Crystal & System & Functional & Remark & Result \\
\hline
interstitial N at the coincidence interface of Al-terminated θ-CuAl2(001) with Ta-terminated WC-type TaN(0001) & one solute atom per 1.08 nm², matched at 3:15 surface cells, rotated by 15°, TaN strained by 0.1% and -3.7% & RPBE & not checked against measurements; an idealized interface, with no sites tried inside the TaN & segregation energy from an interstitial site in bulk CuAl2 (negative if bound) (most stable site) -0.49 eV \\
interstitial B at the coincidence interface of Al-terminated θ-CuAl2(001) with Ti(0001) & most stable interstitial site, one solute atom per 1.08 nm², matched at 3:15 surface cells, rotated by 15°, Ti strained by 0.1% and -3.6% & r2SCAN meta-GGA & not checked against measurements; an idealized interface, with no sites tried inside the Ti; the partner has distorted; may depend strongly on the coverage; the host has moments that may be an artifact; the interface was relaxed in a higher electronic state & segregation energy from an interstitial site in bulk CuAl2 (negative if bound) -2.21 eV \\